Compound, Symmetry, Case, Functional, Remark, Result
elemental silicon-I, -, "(Cl_i–Se_Si) defect complex, lowest-energy configuration for each charge state", HSE, -, "P_min (q = 0), lowest principal value of the elastic dipole tensor Pij (P > 0 for expansion) 4.0 eV; second-largest principal component of the elastic dipole tensor for charge state 0 (positive if the defect expands the lattice) 4.8 eV; P1 in the 0 charge state (elastic dipole principal values ordered P1 ≥ P2 ≥ P3, positive for dilatation of the crystal) 29.7 eV"
polar orthorhombic hafnium dioxide, "Pca2_1, no. 29", "Y_Hf, q = +1, S = 1, approximate C1 symmetry", PBEsol on HSE06 geometries, "a lower, rearranged state exists; the defect's images may have set the spin's place; the electron may be partly the host's own", total hafnium spin population -0.06 electrons; total oxygen spin population 2.06 electrons; total yttrium spin population 0.00 electrons
cubic titanium mononitride, "Fm-3m, no. 225", "Os solute, chemical potentials bounded by the elemental phases or spontaneous vacancy formation, competing compounds not considered", optB86b-vdW on r2SCAN geometries, not checked against measurements, "activation energy for interstitial diffusion at equilibrium under Ti-rich conditions, referenced to the most stable site 6.83 eV; activation energy for interstitial diffusion at equilibrium under N-rich conditions, referenced to the most stable site 9.35 eV"
amorphous Ru48Al12O40, -, melt-quenched, GGA-PBEsol, "its elements have begun to separate, so it may depend on the cell's size; a learned potential made the glass", DOS(EF) 0.59 states/(eV atom)
"amorphous multicomponent oxide with In, Ga and Zn cations in a mole ratio of 4:1:1", -, "O atom (bonded to 2 Ga and 1 Zn; 3.28 Å from the defect) at an O vacancy holding one H (charge -1; as H on metal; the missing O was bonded to 2 In, 1 Ga and 1 Zn; nearest metals Zn at 2.0 Å, In at 2.2 Å, In at 2.3 Å, Ga at 2.5 Å and Ga at 3.3 Å)", r²SCAN, "not checked against measurements; a learned potential made the glass; it may ionize in a larger cell; metals trap two of the electrons, and in HSE06 such forms are almost never as stable as charge +1; without the cell's charged background, about 0.2 eV higher per unit of positive charge; with the core hole its sign may differ", initial-state ΔBE(O 1s) vs. the O mean in the defect-free film 0.31 eV; defect-induced initial-state shift in the O 1s binding energy of the same atom -0.03 eV
unsupported (101) thin film of I41/amd anatase TiO2 with a thickness of 6 metal-atom layers, -, "2×1 supercell, non-passivated, 1 Mg_Ti and 1 V_O in each 39 Å² cell, dopants placed in the outermost cation layer", PBEsol on r2SCAN+rVV10 geometries, the same calculation in r2SCAN+rVV10 missed its lab check, "segregation energy relative to the film midplane, with E_seg < 0 meaning segregation is favourable -0.668 eV per Mg"
wurtzite ZnO, P63mc, "N on O's site next to Na on Zn's site, charge +4, C1 symmetry, local vibrational mode: the 5th highest of 5 found about its light atoms, in a phonon gap", r²SCAN, further local modes may be missing, "mode kinetic energy fraction on the defect N 0.25; modal KE fraction (nearby O, higher value of 2) 0.19; fraction of the mode's kinetic energy on a nearby O atom (smaller contribution of 2 such atoms) 0.17; squared amplitude of the normalised mass-weighted eigenvector on one O atom at a distance of 1.27 Å from the defect N 0.10; fraction of the mode's kinetic energy on a Na atom 2.67 Å from the defect's N atom 0.06; tilt of the defect N atom's oscillation direction away from the c-axis 22 deg"
glassy Ga2O3, -, metal with the most spin at an O vacancy holding one H (charge 0; with one electron trapped on metals), LAK on r2SCAN geometries, not checked against measurements; a learned potential made the glass; the isotropic part lacks core polarization; such forms are almost never the stable ones; some sites may ionize in a larger cell, isotropic ⁶⁹Ga hyperfine coupling (mean over the 8 sites where it's bonded to 4 O) 2761 MHz
the reaction Si3H8* → SiH3SiH2SiH2* + H* on Si-terminated tetragonal MoSi2(112) precovered with 2.4 (CH3)3CN per nm², -, 1.65 nm² cell, harmonic transition-state theory on r2SCAN+rVV10//rev-vdW-DF2, the same calculation in rev-vdW-DF2 missed its lab check on clean surfaces' barriers, "log10 k_fwd (s⁻¹) at 200 °C 2.2; log10 k_fwd (s⁻¹) at 300 °C 3.7; log10 k_fwd (s⁻¹) at 400 °C 4.8; log10 of the reverse rate constant in s⁻¹ at 300 °C, per site at unit coverages -3.2; log10 γ (reaction probability per gas-phase collision with the surface, no blocking by the layer, 300 °C) -9.8"
the reactant complex of the gas-phase protolysis Ti(CH3)Cl3 + HCOOH → Ti(HCOO)(CH3)Cl2 + HCl, -, singlet, PW6B95-D3(BJ)//ωB97X-D3(BJ), not checked against measurements, ΔH(298 K) relative to separated reactants -39.0 kJ mol⁻¹
Al_S in free-standing monolayer 1T-HfS2, -, -, dielectric-dependent range-separated hybrid r2SCAN, a further charge may be stable, stable charge state at midgap Fermi level 2 e; maximum stable defect charge q_max 2 e; lowest stable charge state -1 e
hexagonal vanadium disilicide, "P6_222, no. 180", "F_i, most favorable position, F surrounded by 1 Si and 2 V atoms, supplied by HF decomposition with H2 evolution", r²SCAN, not checked against measurements, solution energy E_sol excluding zero-point energy 4.22 eV; ZPE-corrected solution energy 4.18 eV